First-principles data

Within hybrid DFT (HSE06), tetragonal AgCuIn$_{2}$S$_{4}$(1 1 0) surface (space group #82) (S-terminated, with AgIn beneath, from the bulk band edges) is found to have an electron affinity of 4.8 eV.
Within DFT (r2SCAN), trigonal SrB$_{12}$H$_{12}$(11$\bar{2}$0) surface (space group #159) (terminated by H (out of BH$_{2}$), with H (out of BH), H, B (out of BH), BH, B, BH (out of BH$_{2}$) and BH beneath, from the bulk band edges) is found to have an electron affinity of 1.7 eV.
Within r2SCAN+U, triclinic Na$_{4}$FeO$_{4}$(1 $\bar{1}$ 2) surface (space group #2) (terminated by O (out of Na$_{4}$O$_{4}$), with Na (out of Na$_{2}$FeO$_{2}$), NaFeO$_{2}$ (out of Na$_{2}$FeO$_{2}$), Na$_{4}$O$_{3}$ (out of Na$_{4}$O$_{4}$) and Na$_{2}$FeO$_{2}$ beneath) is found to have an outer atoms move out from slab middle (O) of -0.18 Å.
Within r2SCAN+rVV10, orthorhombic OsBr$_{4}$(0 0 1) surface (space group #61) (terminated by 2 Br, with Os beneath, from the bulk band edges) is found to have an electron affinity of 6.0 eV.
Experiment gives Sb2Se3 (Pnma) an electron affinity of 4.15 eV. Within hybrid DFT (HSE06), the (10-1) surface of Sb2Se3 (space group P21/m) (ending in Se over SbSe2, from the bulk band edges) is found to have an electron affinity of 4.3 eV.
The Si vacancy in monoclinic Cu$_{2}$ZnSiS$_{4}$ (space group #7) was studied in hybrid DFT (HSE06) (remark: further charges may be stable), where its transition level above valence band (-2/-3) equals 2.02 eV, its transition level below conduction band (-2/-3) equals 1.04 eV, its transition level above valence band (-3/-4) equals 2.46 eV and its transition level below conduction band (-3/-4) equals 0.60 eV.
C14 Laves phase TiFe$_{2}$(0001) surface (space group #194) (terminated by 3 Fe, with Ti beneath) was studied in DFT (r2SCAN), where its work function equals 4.6 eV.
The Ag vacancy in monoclinic ordered AgAlTe$_{0.5}$Se$_{1.5}$ (space group #5) (in the growth that favours it most) was studied in r2SCAN+rVV10 with HSE06 band edges, where its formation energy with Fermi level in mid gap equals 0.08 eV.
orthorhombic ordered Hf$_{0.5}$Zr$_{0.5}$O$_{2}$(1 1 0) surface (space group #65) (O-terminated, with Hf beneath, from the bulk band edges) was studied in DFT (r2SCAN), where its ionization potential equals 7.9 eV.
A Tb-for-Ba substitution in tetragonal Ba$_{2}$HfSe$_{2}$S$_{2}$ (space group #139) (in the growth that favours it most) was studied in r2SCAN+rVV10 with HSE06 band edges, where its formation energy with Fermi level in mid gap equals -0.01 eV.
An isolated Se solute atom in hexagonal ScMn$_{6}$Sn$_{6}$ (space group #191) was studied in DFT (r2SCAN) (remark: it replaces Sn), where its heat of solution at saturation equals 1.55 eV and its change of volume equals 4.0 Å³ per solute atom.
Within r2SCAN with HSE06 band edges, a Se-on-O antisite defect in tetragonal Y$_{2}$Hf$_{2}$O$_{5}$Se$_{2}$ (space group #139) (site 2a at 0 0 0, in the growth that favours it most) is found to have a formation energy with Fermi level in mid gap of 1.37 eV.